Computed values

Crystal & Space group & System & Theory & Remark & Substitution energy [eV] \\
\hline
Al₅Ga₂P₇ & R3m, #160 & Se_P defect (site 5 of 7), 1/21 substitution & DFT-PBEsol & doubtful & 0.57 \\
Cu₃N (tricopper nitride) & Pm3̄m, #221 & Ti_Cu defect, 1/24 substitution & PET-OMat-S (machine-learned potential) & - & -0.09 \\
Zn₇MgS₅Se₃ & Cm, #8 & Te_S defect (site 3 of 5), 1/10 substitution & DFT-r2SCAN & - & 1.18 \\
Al₂MnSi & P6₃/mmc, #194 & Fe_Al defect, 1/16 substitution & mBEEF & doubtful: it includes the strain energy of another functional's geometry & 0.00 \\